Computed values

* ZnO, oxygen-site phosphorus (PO), neutral, 1 unpaired electron, 1e20 defects/cm³: PBEsol (partly with r2SCAN force constants) + T-matrix and Boltzmann transport (remark: the same calculation in r2SCAN missed its lab check; leaves out scattering by the defect's spin or reorientation; the change in the bonds probably reaches beyond the atoms calculated; sensitive to a small gap between the defect's levels) mean phonon scattering rate at 1.5 THz due solely to defect-induced IFC changes 16 ns⁻¹, mean phonon scattering rate at 2 THz due solely to defect-induced IFC changes 62 ns⁻¹, mean phonon scattering rate at 3 THz due solely to defect-induced IFC changes 57 ns⁻¹, mean phonon scattering rate at 4 THz due solely to defect-induced IFC changes 48 ns⁻¹
* 3C-SiC (F-43m), Cu on C's site, charge +3, Cu relaxed off the site, like an interstitial beside a vacancy, no free-carrier scattering, 1e20 defects/cm³: r2SCAN + T-matrix and Boltzmann transport (remark: this method missed its lab check on dopants that give free carriers; the defect's scattering is probably a little low) mean phonon scattering rate at 2 THz due solely to defect-induced IFC changes 0.45 ns⁻¹, mean phonon scattering rate at 3 THz due solely to defect-induced IFC changes 3.1 ns⁻¹, mean phonon scattering rate at 4 THz due solely to defect-induced IFC changes 17 ns⁻¹, mean phonon scattering rate at 6 THz due solely to defect-induced IFC changes 200 ns⁻¹, mean phonon scattering rate at 8 THz due solely to defect-induced IFC changes 160 ns⁻¹, mean phonon scattering rate at 12 THz due solely to defect-induced IFC changes 130 ns⁻¹
* C (Fd-3m), Sb on C's site, charge +1, no free-carrier scattering, 1e20 defects/cm³: PBEsol (partly with r2SCAN force constants) + T-matrix and Boltzmann transport (remark: the same calculation in r2SCAN missed its lab check on dopants that give free carriers; from a small supercell, whose images affect the defect strongly) mean phonon scattering rate at 4 THz due solely to defect-induced IFC changes 0.21 ns⁻¹, mean phonon scattering rate at 6 THz due solely to defect-induced IFC changes 1.1 ns⁻¹, mean phonon scattering rate at 8 THz due solely to defect-induced IFC changes 4.1 ns⁻¹, mean phonon scattering rate at 12 THz due solely to defect-induced IFC changes 37 ns⁻¹, mean phonon scattering rate at 16 THz due solely to defect-induced IFC changes 170 ns⁻¹, mean phonon scattering rate at 24 THz due solely to defect-induced IFC changes 86 ns⁻¹
* GaInZnO₄ (#160), indium-site tantalum (TaIn), ordered model, charge +2, no free-carrier scattering, 1e20 defects/cm³: r2SCAN + T-matrix and Boltzmann transport (remark: this method missed its lab check on dopants that give free carriers; the defect's scattering is probably a little low; the real, disordered material conducts heat much less well) mean phonon scattering rate at 0.5 THz due solely to defect-induced IFC changes 0.015 ns⁻¹, mean phonon scattering rate at 1 THz due solely to defect-induced IFC changes 0.20 ns⁻¹, mean phonon scattering rate at 1.5 THz due solely to defect-induced IFC changes 1.3 ns⁻¹, mean phonon scattering rate at 2 THz due solely to defect-induced IFC changes 36 ns⁻¹, mean phonon scattering rate at 3 THz due solely to defect-induced IFC changes 52 ns⁻¹, mean phonon scattering rate at 4 THz due solely to defect-induced IFC changes 74 ns⁻¹